Computed values

Crystal; Symmetry; System; Method; Atomic volume [Å³/atom]
YGaO3; R-3; R-3 configuration, 43% heteroatomic pairs; MACE-MPA-0 (machine-learned potential); 12.8